Relaxed structures from a DFT study of the aqueous cleavage of the Si-O bond of SiH(GeH3)2-OH (a cluster model of SiGe) by water; 3 further explicit waters

They can include metastable forms and fragments. Learned potentials proposed many of the starting structures.

The reactants' complex (2 Ge, 16 H, 5 O and 1 Si atoms, singlet), relaxed in B3LYP-D4 in a continuum of water:
24
pbc="F F F"
Ge -1.87 2.156 0.637
Si -1.791 -0.104 -0.155
Ge -0.731 -0.178 -2.304
O -1.022 -1.101 0.94
O 0.881 -2.867 0.028
O 2.068 1.204 0.728
O 0.524 0.145 2.685
O 2.696 -0.984 -0.791
H -2.897 2.963 -0.187
H -2.284 2.225 2.123
H -0.502 2.853 0.491
H -3.179 -0.618 -0.311
H 0.596 0.608 -2.314
H -0.429 -1.625 -2.75
H -1.661 0.459 -3.362
H -0.466 -0.652 1.645
H 0.516 -3.361 -0.721
H 0.139 -2.296 0.341
H 1.446 1.731 0.203
H 2.292 0.426 0.155
H 1.124 0.59 2.029
H 0.049 0.866 3.126
H 2.047 -1.689 -0.536
H 2.455 -0.749 -1.7

The products' complex (2 Ge, 16 H, 5 O and 1 Si atoms, singlet), relaxed in B3LYP-D4 in a continuum of water:
24
pbc="F F F"
Ge -1.251 1.463 1.588
Si -1.782 0.048 -0.272
Ge -1.217 1.126 -2.334
O 0.247 -2.049 2.049
O 1.118 -1.793 -1.916
O 2.215 -0.181 1.941
O -0.98 -1.411 -0.195
O 2.401 0.332 -0.739
H 0.181 2.024 1.482
H -1.375 0.717 2.934
H -2.227 2.66 1.615
H -3.251 -0.206 -0.262
H -1.205 0.127 -3.511
H -2.248 2.231 -2.653
H 0.174 1.79 -2.26
H -0.302 -1.86 2.826
H 1.969 -0.42 -1.217
H -0.56 -1.676 0.678
H 1.853 0.626 2.339
H 0.973 -1.37 2.072
H 0.813 -1.584 -2.813
H 0.309 -1.728 -1.353
H 1.864 1.105 -0.973
H 2.282 0.03 0.974

An intermediate (2 Ge, 16 H, 5 O and 1 Si atoms, singlet), relaxed in B3LYP-D4 in a continuum of water:
24
pbc="F F F"
Ge -1.837 -0.055 0.766
Si -0.499 1.249 -0.748
Ge -0.015 2.927 1.209
O -0.736 0.212 -2.178
O 1.181 0.882 -0.87
O -0.114 -2.355 -2.133
O 1.881 -1.605 -0.771
O 1.43 -2.215 1.699
H -0.973 -0.611 1.932
H -2.564 -1.286 0.157
H -2.927 0.803 1.459
H -1.143 2.43 -1.402
H 1.019 4.084 0.939
H 0.423 2.472 2.65
H -1.313 3.755 1.527
H -1.623 0.328 -2.552
H 1.678 -0.604 -0.828
H 1.729 1.355 -0.226
H -0.769 -2.836 -1.604
H -0.449 -1.407 -2.183
H 1.104 -2.039 -1.311
H 1.744 -1.861 0.208
H 2.13 -1.919 2.305
H 0.642 -1.702 1.955
